Computed values

a 6-layer stack of WSe2 in AbA BcB AbA CaC BcB CaC stacking, sites lettered from the bottom, anions in capitals / rev-vdW-DF2 (remark: not checked against measurements) / difference in mean electrostatic potential at the atomic sites (layer 2 minus layer 1, counted from the bottom): -40.9 mV / difference in mean electrostatic potential at the atomic sites (layer 3 minus layer 2, counted from the bottom): 51.6 mV / difference in mean electrostatic potential at the atomic sites (layer 4 minus layer 3, counted from the bottom): 53.4 mV / difference in mean electrostatic potential at the atomic sites (layer 5 minus layer 4, counted from the bottom): 52.1 mV / difference in mean electrostatic potential at the atomic sites (layer 6 minus layer 5, counted from the bottom): -60.9 mV